A Ga atom (bonded to 4 O; 2.75 Å from the defect) at an O vacancy with one H 5.5 Å away (charge +1; as H on metal; the missing O was bonded to 1 In and 2 Ga; the metals nearest to the vacant site are Ga at 1.8 Å, Ga at 2.1 Å, In at 2.3 Å, Ga at 2.8 Å and Ga at 3.3 Å) in non-crystalline In–Ga–Zn oxide with [In]:[Ga]:[Zn] = 2:3:1 was studied in DFT (r2SCAN) (remark: not checked against measurements; a learned potential made the glass; without the cell's charged background, about 0.2 eV higher per unit of positive charge; with the core hole its sign may differ), where its initial-state gallium 1s core-electron binding energy minus its mean value in the film without defects equals 0.17 eV and its defect-induced initial-state shift in the Ga 1s binding energy of the same atom equals 0.28 eV. The reaction B2H6(g) → BH3* + BH3(g) (dissociative adsorption; one BH3 stays on the Ge atom) at the two atoms of one dimer (bare Ge and bare P) on otherwise H-covered Ge(001)-2×1 (2.56 nm² cell) was studied in RPBE//r2SCAN+rVV10 (remark: r2SCAN+rVV10 missed its lab check on barriers; a lower path may exist; no saddle was found), where its ΔE‡ (from the adsorbed state) equals 1.20 eV. O bound to the V vacancy in V₂AlC in P6₃/mmc (O next to 3 Al and 1 V, including the vacancy's formation, O taken from O2 gas, removed V referred to the pure element) was studied in r2SCAN+rVV10 on rescaled r2SCAN geometries (remark: not checked against measurements), where its dissolution energy neglecting zero-point vibrations equals 0.04 eV and its solution energy with zero-point vibrational energy (ZPVE) evaluated at the r2SCAN level equals 0.08 eV. Vacancy-assisted Li migration in RhAl in Pm3̄m (on Rh's site, paired with a vacancy of Rh) was studied in optB86b-vdW on r2SCAN geometries (remark: not checked against measurements; an upper bound; activation energies built on it missed their lab check), where its 3D migration barrier equals 3.33 eV and its highest saddle-point energy for solute jumps, relative to the most stable solute–vacancy pair equals 1.80 eV. Within hybrid DFT (HSE06), N on O's site in hexagonal La2O3 in P-3m1 (net spin 1 μB at charge 0 and 0 μB at charge -1) is found to have a (0/-1) thermodynamic transition level above the valence band edge of 2.30 eV and a (0/-1) thermodynamic transition level below the conduction band edge of 2.94 eV. Within rev-vdW-DF2, the band of the rock of CH3 bonded to Si (mixed with the antisymmetric Si-C stretch of CH3 bonded to Si; the lower in wavenumber of 2 such; 2 modes per cell) at the reacting site after the step O-H* + SiMe3(NMe2) → O-SiMe3* + HNMe2 on hydroxyl-terminated monoclinic HfO₂(1̄11) with 2.3 terminal and 2.3 bridged OH per nm² (1.3 nm² cell) (remark: not checked against measurements; the product may have lower forms) is found to have an integrated IR absorption intensity per cell, polarised along the surface normal of 0.2 km/mol. A Sr dopant on a Zr site adjacent to an Al dopant on a Zr site (Sr_Zr–Al_Zr) in monoclinic ZrO₂ in P2₁/c (charge -3, atom: Al with 6 O at 1.81 to 2.17 Å, part of the defect) was studied in r2SCAN ΔSCF (remark: such values missed their lab check, which had only other elements), where its Al 2p core-level shift with respect to Al_Zr in the -1 charge state equals -0.63 eV, its initial-state contribution to the Al 2p core-level shift relative to substitutional Al on the Zr site in charge state -1 equals -0.65 eV and its final-state relaxation contribution to the Al 2p BE shift (reference: Al on the Zr sublattice at charge -1) equals 0.02 eV. The band of the antisymmetric C-H stretch of CH3 bonded to C (7 modes per cell) at the reacting site after the step Hf(NEtMe)4 → Hf(NEtMe)3* + NEtMe* on bare Ge(100), with buckled dimers (p(2×2)) (1.3 nm² cell) was studied in DFT (PBEsol) (remark: another conformer than in r2SCAN+rVV10; the product may have lower forms), where its average interatomic distance in the bonds that stretch equals 1.104 Å. Within rev-vdW-DF2, RhO₂* dissociation to RhO* + O* at the (100) surface of rhodium (remark: this method missed its lab check) is found to have a barrier height from the adsorbed reactant to the transition state of 0.48 eV. Within DD-PBE0 on HSE06 geometries, F on O's site next to La on Hf's site in HfZrO4 in Pc (polar orthorhombic phase, Hf and Zr in alternate (001) planes, charge +1, spin 1/2, on the O site with 1 Hf and 2 Zr at a mean 2.11 Å, about C1 symmetry, nucleus: Zr with 7 O at 2.02 to 2.29 Å, 4.02 Å from the atom with the most spin) (remark: a lower, rearranged state exists) is found to have a ⁹¹Zr quadrupole coupling constant CQ of 24.1 MHz and a net unpaired spin inside the atomic Voronoi polyhedron of 0.008 electrons. Within HSE06 on r2SCAN geometries, an Ni atom dissolved interstitially in amorphous InGaZnO₄ (charge +3, Fermi level at mid-gap, mean over cells' lowest sites) (remark: not checked against measurements; a learned potential made the glass) is found to have a solution energy relative to a free Ni atom of -5.53 eV. Within r2SCAN+rVV10, the band of the bend of OH bonded to Ga and In (mixed with the bend of OH bonded to two Zn; the 3rd highest in wavenumber of 4 such; one mode per cell) at the reacting site before the step O-H* + WF6 → O-WF5* + HF on amorphous InGaZnO₄ surface carrying 6.9 × 10¹⁴ OH/cm² (1.2 nm² cell) (remark: one small patch, and a learned potential made the glass) is found to have a participation of the named motion in the band of 79 %. The band of the bend of CH bonded to two C and Ru (the 4th highest in wavenumber of 4 such; 6 modes per cell) at the reacting site before the step O-H* + O-Ru(C5H5)* → (O)2Ru* + CpH (earlier: RuCp2 binds at O-H and loses Cp as CpH) on amorphous SiO₂ surface carrying 4.1 × 10¹⁴ OH/cm² (1.5 nm² cell) was studied in rev-vdW-DF2 (remark: not checked against measurements; one small patch, and a learned potential made the glass), where its integrated IR absorption intensity per cell, polarised along the surface normal equals 22 km/mol. Within PBEsol ΔSCF on HSE06 geometries, an O atom (bonded to 3 Al at 1.78 to 1.83 Å; 4.1 Å from the defect's centre; 2.2 Å into the amorphous Al2O3 from the interface) at Sn on Ga's site with added H (charge 0; 1.1 Å into the amorphous InGa3Zn2O8 from the interface) in a stack of all-amorphous Al₂O₃-on-InGa₃Zn₂O₈ stack (remark: atoms' shifts narrowly missed their lab check; one small model of the interface) is found to have an O 1s binding energy shift with respect to the same atom without the defect of -0.07 eV, an O 1s core-level shift in the initial-state approximation, with respect to the same atom in the absence of the defect of -0.12 eV and a final-state (screening) contribution to the O 1s binding energy shift relative to the same atom in the defect-free structure of 0.05 eV. Within transition-state theory on RPBE with PBEsol's prefactor, one adsorbed S atom on an Pd(100) substrate (remark: the same calculation in r2SCAN+rVV10 missed its lab check on barriers; the program warned about an electronic state; the slab's magnetism may be an artefact) is found to have a single-path hopping rate in the most favourable direction at 25 °C of 2e-07 s⁻¹, a single-path hopping rate in the most favourable direction at 100 °C of 0.0016 s⁻¹, a single-path hopping rate in the most favourable direction at 250 °C of 47 s⁻¹ and a single-path hopping rate in the most favourable direction at 400 °C of 14000 s⁻¹. Within rev-vdW-DF2, C2H5 adsorbed on Al/Cu-terminated η2-CuAl(001) (axes b < c < a) is found to have a Bader charge on the adsorbate (net) of -0.72 e, a Δφ on adsorption at 1.23 nm² per adsorbate of 0.05 eV and a highest adsorbate normal-mode frequency (harmonic approximation) of 2970 cm-1.